| Crystal | System | Method | Remark | E − 0.25 E(perovskite SrTiO₃) − 0.75 E(perovskite BaTiO₃) [meV per formula unit] |
|---|---|---|---|---|
| perovskite SrTiO3 with 3 Ba for Sr in 4 formula units | lowest arrangement found, stress-free | r2SCAN+rVV10 | not checked against measurements; a lower form of the perovskite cell exists | 22.8 |